When Y6FeCu3 (P-6) is calculated with DFT-PBEsol, the near-Fermi-level density of states (DOS, window half-width ≈ 0.4 eV) is 1.130 states/eV per atom, the near-E_F spin polarization is -5.00 %, the highest spin moment of any atom is 1.711 μB and the mixing energy relative to Y3Cu2 and Y3Fe2 in the P63/m structure is 10.21 meV per atom.

When a neutral niobium vacancy defect (site 1 of 2) in CrNb3S6 (P6_322) (40-atom cell) is calculated with DFT-PBE, the near-Fermi-level density of states (DOS, window half-width ≈ 0.4 eV) is 0.245 states/eV per atom, the near-E_F spin polarization is 37.95 %, the net spin magnetization integrated over the cell is 10.39 μB and the highest spin moment of any atom is 3.098 μB.

When WHf2TiO8 (C222) is calculated with DFT-PBEsol, the near-Fermi-level density of states (DOS, window half-width ≈ 0.4 eV) is 0.410 states/eV per atom, the near-E_F spin polarization is 54.59 %, the highest spin moment of any atom is 0.940 μB and the mixing energy relative to WTi3O8 and WHf3O8 in the C222 structure is -21.62 meV per atom.

When a neutral aluminum-on-calcium antisite in C15 CaAl2 (Fd-3m) (24-atom cell) is calculated with rSCAN, the near-Fermi-level density of states (DOS, window half-width ≈ 0.4 eV) is 0.469 states/eV per atom.

When a germanium atom occupying an aluminum lattice site (next to 6 Al and 6 Ta) in Ta3Al5 (P4/mmm) (1 in 20) is calculated with DFT-r2SCAN, the near-Fermi-level density of states (DOS, window half-width ≈ 0.4 eV) is 0.423 states/eV per atom.

We ran DFT (LDA) on Mo3VS7Se (P3m1) and found that its near-Fermi-level density of states (DOS, window half-width ≈ 0.4 eV) is 0.235 states/eV per atom, its near-E_F spin polarization is -0.56 % and its highest spin moment of any atom is 0.089 μB.

We ran DFT-PBE on palladium at a substitutional site in 3C-Ag (3.7% Pd) (remark: doubtful) and found that its near-Fermi-level density of states (DOS, window half-width ≈ 0.4 eV) is 0.340 states/eV per atom.

When Ti2SeS (Imm2) is calculated with DFT-r2SCAN, the near-Fermi-level density of states (DOS, window half-width ≈ 0.4 eV) is 0.295 states/eV per atom.

We ran WC on CsCl-type AlRh (remark: doubtful) and found that its near-Fermi-level density of states (DOS, window half-width ≈ 0.4 eV) is 0.296 states/eV per atom.

We ran DFT-PBEsol on a lead atom occupying a titanium lattice site in Sr2TiNbO6 (P4/mmm) (1 in 4) and found that its near-Fermi-level density of states (DOS, window half-width ≈ 0.4 eV) is 0.205 states/eV per atom.

When a zinc atom occupying a gold lattice site in AgPd2AuSn2 (P-3m1) (1 in 6) is calculated with DFT-PBEsol, the near-Fermi-level density of states (DOS, window half-width ≈ 0.4 eV) is 0.301 states/eV per atom.

We ran DFT-r2SCAN on a silicon atom occupying an aluminum lattice site in Heusler TiRu2Al (Fm-3m) (1 in 8) (remark: doubtful) and found that its near-Fermi-level density of states (DOS, window half-width ≈ 0.4 eV) is 0.652 states/eV per atom.